DFT results

B3LYP-D4/C-PCM gives the aqueous cleavage of the Si-O bond of Si(OH)3-OAl(OH)2(H2O) (a cluster model of a silicate of Al) by HF with H3O⁺ (3 further explicit waters, etchant at 1 mol/L, its parts already together, associative path) (remark: this method missed its lab check; the metal has fewer neighbors than in many solids, so may react far more easily than its film; the metal may hold too few waters; forms with a further bridge, which can be much lower, were left out) a Gibbs free energy increase at 25 °C between the two points that define the ωB97M-V barrier of 71.2 kJ/mol.
HSE06 + Boltzmann transport with a constant mean free path predicts that BaPbZn (space group P6_3/mmc, hexagonal) (after r2SCAN structural relaxation) (remark: the same calculation in r2SCAN missed its lab check; its Fermi surface is small, so slight doping could change this greatly; a component's sign depends on the scattering that is assumed; so anisotropic that a polycrystal's value can lie far from the mean) has an ordinary R_H (B ∥ a, B → 0, 295 K) of -68.7 ×10⁻¹⁰ m³/C, a low-field ordinary Hall coefficient R_H at 295 K for B ∥ c of -69.0 ×10⁻¹⁰ m³/C and a 295 K ordinary Hall coeff. (low field, avg. over directions, − for electrons, + for holes) of -68.8 ×10⁻¹⁰ m³/C.
HSE06 on r2SCAN geometries predicts that SnO2 (P42/mnm) with Si on 4.17% of the Sn sites (1.1×10²¹ cm⁻³) (periodic array of neutral dopants, at the undoped r2SCAN lattice, no spin-orbit coupling) (remark: not checked against measurements) has a root-mean-square matrix element for electron scattering by dopants, multiplied by the cell volume, at wavevector transfer 0.65 Å⁻¹ and 1.50 eV from the band edge of 55 eV Å³.
r2SCAN gives C (carbon) (space group Fd-3m, cubic) (under equibiaxial tensile strain in the (111) plane, relaxed along the normal) (remark: not checked against measurements) an ideal biaxial tensile strength σ_id (first peak in true stress) of 98.4 GPa, an engineering strain at the ideal biaxial strength of 20 % and a theoretical strength as a fraction of the biaxial elastic modulus of 0.076.